First-principles data

Q: What does hybrid DFT (HSE06) give for Ga_In (6-fold site) in In3S4 (space group I41/amd, tetragonal) (substitution level 1/12)?
A: The substitution energy is 0.1 eV.

Task: estimate the BLYP result for P_C in CMoNTa (space group P-3m1, trigonal) (substitution level 1/8) (remark: doubtful: it includes the strain energy of another functional's geometry).
Answer: substitution energy 0.6 eV

Task: estimate the revTPSS result for S_P in Be2GeP4Si (space group I-4, tetragonal) (substitution level 1/16) (remark: doubtful: it includes the strain energy of another functional's geometry).
Answer: substitution energy 0.3 eV

Task: estimate the revTPSS result for Nb_Sn in ordered chalcopyrite zinc tin phosphide (substitution level 1/8) (remark: doubtful: it includes the strain energy of another functional's geometry).
Answer: substitution energy 1.0 eV

Task: estimate the DFT (PBEsol) result for Sb_P (site 3 of 4) in Al3As3In4P4 (space group Cm, monoclinic) (substitution level 1/12).
Answer: substitution energy 0.9 eV

Q: What does hybrid DFT (HSE06) give for Ag substituting for Pb in NaAuPbTe2 (space group P-1) (1 in 6) (remark: doubtful: it includes the strain energy of another functional's geometry)?
A: The substitution energy is 1.6 eV.

Task: estimate the DFT (r2SCAN) result for Ta_Sc in Pt2ScZn3 (space group P6/mmm, hexagonal) (substitution level 1/6).
Answer: substitution energy 2.2 eV

Q: What does DFT (r2SCAN) give for Pb_In (next to 1 P and 3 S) in In5P3S3 (space group Pm, monoclinic) (substitution level 1/15)?
A: The substitution energy is 1.6 eV.

Task: estimate the hybrid DFT (HSE06) result for Cl_Se in AlCdInSe4 (space group I-4, tetragonal) (substitution level 1/20) (remark: doubtful: it includes the strain energy of another functional's geometry).
Answer: substitution energy 0.6 eV

Q: What does r2SCAN+rVV10 give for Pt substituting for Pd in PdCu6Zn (space group P-6m2) (1 in 6) (remark: doubtful: it includes the strain energy of another functional's geometry)?
A: The substitution energy is -0.2 eV.

Task: estimate the hybrid DFT (HSE06) result for Ta_Hf in dihafnium silicide (Hf2Si) (space group I4/mcm, tetragonal) (substitution level 1/16).
Answer: substitution energy 0.2 eV

Q: What does r2SCAN+rVV10 give for N_O (site 2 of 4) in O4Sc2Zn (space group R3m, rhombohedral) (substitution level 1/16)?
A: The substitution energy is 5.7 eV.